{"formula": "Mn impurity in the Σ17 (410)/[001] symmetrical tilt grain boundary of fcc Cu", "case": "substitutional at a Cu site 2.7 Å from the GB plane, one solute per 0.79 nm²", "xc": "r2SCAN", "remark": "this method missed its lab check", "impurity segregation energy with respect to the substitutional position in bulk Cu (negative = attractive) [eV]": -0.03}